formula; symmetry; functional; remark; maximum zone-center phonon frequency (no LO-TO splitting) [cm^-1]
SmBi2O4Cl; P4/mmm, No. 123; r²SCAN; without LO-TO splitting; 538
TlCdBr3; Pnma, No. 62; r2SCAN+rVV10; without LO-TO splitting; 174
K3Sc(PO4)2; P-3, No. 147; r²SCAN; without LO-TO splitting; 1157
SrSi2; P4_332, No. 212; r²SCAN; without LO-TO splitting; 408